Simulation summary

Compound  Symmetry  System  Functional  Calculated band gap [eV]
In<sub>2</sub>N<sub>6</sub>Sc<sub>3</sub>Y  P3m1  +1.5% biaxial strain parallel to (10-10)  optB86b-vdW  0.44